First-principles data

compound, symmetry, system, method, remark, result
AuInSn, F-43m, "neutral He interstitial, 24-atom cell, from the pure elements", r2SCAN, -, formation energy 0.50 eV
Pt2NiPd5Ge4Si4, I4mm, -, PBEsol, -, V/N 14.5 Å3/atom
tetragonal Al₇Cu, P4/mmm, "neutral antisite Cu on the Al sublattice (site 3 of 4), 32-atom cell", SG4, -, DOS within ~0.4 eV of E_F 0.374 states/eV per atom
Pb4S3Se, P2/m, "neutral S vacancy (site 2 of 3), 32-atom cell, from the pure elements", r2SCAN+SOC, doubtful: it includes the strain energy of another functional's geometry, formation energy 2.17 eV
orthorhombic SnCu₅, Cmmm, "(100)-oriented surface, 5.7 Å film", HSE03, -, DOS within ~0.2 eV of E_F 0.299 states/eV per atom
orthorhombic Ag₂MgTeSe₄, Imma, "(110)-oriented surface, 8.3 Å film", v2-sregTM, -, DOS within ~0.2 eV of E_F 0.274 states/eV per atom
rhombohedral AlInAsSb, R3m, "(112̄0)-oriented surface, 8.6 Å film", r2SCAN, -, ionisation energy 5.10 eV
Na2AgP, Cmcm, "neutral H interstitial, 32-atom cell, from the pure elements", SevenNet-0 (machine-learned potential), -, formation energy -0.02 eV
monoclinic Zr₃Hf₂Se₇Te₃, Cm, "2D slab, 2 layers", rVV10, -, DOS within ~0.2 eV of E_F 0.201 states/eV per atom
tetragonal PbCaBa, P4/nmm, "(101)-oriented surface, 17.8 Å film", HSE06, doubtful: the gap is so narrow that the bands may be crossed or inverted, computed bandgap energy 0.06 eV
orthorhombic VTe₅, Cmcm, "2D slab, 2 layers", rVV10, -, computed bandgap energy 0.00 eV
hexagonal Al₃PdRh₂Hf₃, P6̄2m, "(101̄0)-oriented surface, 12.3 Å film", BEEF-vdW, -, vacuum work function 4.24 eV
tetragonal Ga₄CuY₅, P4/mmm, "(110)-oriented surface, 4.9 Å film", PBEsol, -, DOS within ~0.2 eV of E_F 0.886 states/eV per atom
orthorhombic MnNa₂Br₂Cl₂, Pmm2, -, SCAN, -, net spin moment 0.71 μB/atom
monoclinic TiZr₂HfS₆O₂, C2, -, HSE06, -, enthalpy of formation -1.81 eV per atom
orthorhombic Au₃Ag₉Pd₂Mg₂, Amm2, -, EAM (force field), -, Voigt–Reuss–Hill shear modulus 29.41 GPa; isotropic Young's modulus in the Voigt–Reuss–Hill (VRH) scheme 80.42 GPa; max. Γ phonon freq. (computed cell) 297.7 cm⁻¹; mixing enthalpy with respect to I4/mmm MgPdAu₆ and I4/mmm MgPdAg₆ 3.552 meV/atom; ν_VRH 0.367; longitudinal wave speed c_L in a polycrystal 3.558 km s⁻¹
La6Ir2CoAu, R3, "Mn substituting for Ir (next to 1 Co and 6 La), 1 in 6", r2SCAN+rVV10, -, DOS within ~0.4 eV of E_F 0.839 states/eV per atom; spin polarisation near the Fermi level -5.77 %; total magnetic moment per cell 3.131 μ_B; largest atomic spin magnetic moment 3.892 μ_B
monoclinic Ni₃Pt₂Fe₂, C2/m, -, MACE-MPA-0 (machine-learned potential), -, bulk modulus B 201 GPa
monoclinic Zn₃MgSTe₃, Pm, -, MACE-MPA-0 (machine-learned potential), -, Voigt–Reuss–Hill shear modulus 18.79 GPa; isotropic Young's modulus in the Voigt–Reuss–Hill (VRH) scheme 49.32 GPa; ν_VRH 0.312; longitudinal wave speed c_L in a polycrystal 3.846 km s⁻¹; polycrystalline transverse sound velocity 2.010 km s⁻¹; Debye temperature Θ_D from the average sound velocity 219.5 K
monoclinic GaSc₃N₄, C2/m, "neutral vacancy on the Ga sublattice, 32-atom cell, from the pure elements", r2SCAN+D3(BJ), -, formation energy 6.24 eV
CsHg2GaSe4, I222, "(001) surface, 4.6 Å film", HSE06, -, computed bandgap energy 3.13 eV
orthorhombic CuPSe, Pnma, -, rev-vdW-DF2, -, DOS within ~0.4 eV of E_F 0.201 states/eV per atom
monoclinic Sn₃HfS₅Se₃, Pm, "2D slab, 2 layers", SCAN+rVV10, doubtful, ionisation energy 6.30 eV
orthorhombic Ga₂CuPd₃, Ibam, "(010)-oriented surface, 13.1 Å film", HSE06, -, DOS within ~0.2 eV of E_F 0.235 states/eV per atom
cubic Al₄SbP₃, P4̄3m, -, PET-MAD-S 1.6 (machine-learned potential), -, Voigt–Reuss–Hill shear modulus 40.74 GPa; isotropic Young's modulus in the Voigt–Reuss–Hill (VRH) scheme 102.0 GPa; mixing enthalpy with respect to F4̄3m AlP and F4̄3m AlSb 71.58 meV/atom; ν_VRH 0.252; empirical-model Hv 6.151 GPa; longitudinal wave speed c_L in a polycrystal 6.436 km s⁻¹
hexagonal RuSc₆Ge₂, P6̄2m, "(101̄0)-oriented surface, 18.7 Å film", r2SCAN, -, DOS within ~0.2 eV of E_F 0.800 states/eV per atom
hexagonal VKSe₂, P6₃/mmc, "(112̄0)-oriented surface, 3.5 Å film", r2SCAN, "doubtful: the cells may differ in a second way, such as a distortion that only some of them made, so their differences needn't come from the stated change", surface energy σ 0.21 J m⁻²
monoclinic V₂MgO₂F₆, C2, "neutral O self-interstitial, 33-atom cell, from the pure elements", r2SCAN, -, formation energy 1.52 eV
tetragonal Al₂TeSe₄, I4/m, -, LDA, -, V/N 24.1 Å3/atom
LuCu2O4, I41/a, -, r2SCAN, -, DOS within ~0.4 eV of E_F 0.245 states/eV per atom; spin polarisation near the Fermi level 88.51 %; largest atomic spin magnetic moment 0.321 μ_B
rhombohedral AlPdMgBa, R3m, -, HSE12s, -, DOS within ~0.2 eV of E_F 0.653 states/eV per atom; average band velocity magnitude at E_F 4.974 10⁵ m/s
rhombohedral Y₈SiAs₄S₃, R3̄m, "neutral vacancy on the As sublattice (site 2 of 2), 32-atom cell", PBEsol, -, DOS within ~0.4 eV of E_F 0.317 states/eV per atom